Calculated properties

## orthorhombic C2N2Te (space group Cmce), external pressure of 1.5 GPa
HLE16 results
mean electron mass: 0.98 m_e

## monoclinic MnCuBaTe3 (space group P2_1/m)
DFT (r2SCAN) results
remark: doubtful: it includes the strain energy of another functional's geometry
energy of formation: -0.84 eV/atom

## tetragonal AlTlRh4Sc2 (space group P4/mmm)
rev-vdW-DF2 results
theoretical band gap: 0.00 eV

## orthorhombic Sn2BAs (space group Cmcm)
SCAN+rVV10 results
density of states within about 0.2 eV of the Fermi level: 0.413 states/eV per atom

## Cd2FeHgTe4 (space group Pmm2)
PET-OMat-S (machine-learned potential) results
volume: 34.4 Å³/atom

## cubic GaRhV6 (space group Pm-3), ε_biax = -2.25% in the (110) plane
DFT (r2SCAN) results
theoretical band gap: 0.00 eV

## cubic TlAgGeF6 (space group F-43m), keeping the NaTlGeF6 lattice
PET-MAD-S 1.6 (machine-learned potential) results
bulk modulus: 75 GPa

## orthorhombic Cu2TeS (space group Cmc2_1)
MACE-MPA-0 (machine-learned potential) results
energy of formation: -0.08 eV/atom

## orthorhombic Pd4Pt3La2 (space group Fmmm)
DFT-PBEsol results
density of states within about 0.2 eV of the Fermi level: 0.492 states/eV per atom

## tetragonal InNiMg5 (space group P4/mmm), +1.5% biaxial strain in (001), no Poisson relaxation
DFT (LDA) results
density of states within about 0.2 eV of the Fermi level: 0.409 states/eV per atom

## rhombohedral ScGe2BiTe5 (space group R3m)
optPBE-vdW results
theoretical band gap: 0.15 eV

## tetragonal ZnCuSrAs2 (space group I-4m2)
PET-MAD-S 1.6 (machine-learned potential) results
bulk modulus: 60 GPa